{"formula": "amorphous-phase InGaZnO4", "case": "O atom (bonded to 3 In and 1 Ga; 3.40 Å from the defect) at an O vacancy holding one H (charge -1; as H on metal; the missing O was bonded to 3 In and 1 Ga; nearest metals In at 1.6 Å, In at 1.8 Å, In at 2.2 Å, Zn at 3.5 Å and Ga at 3.6 Å)", "xc": "DFT-r2SCAN", "remark": "such values missed their lab check; a learned potential made the glass; metals trap two of the electrons, and in HSE06 such forms are almost never as stable as charge +1", "¹⁷O NMR quadrupolar coupling parameter C_Q [MHz]": 1.58, "EFG asymmetry parameter η": 0.81}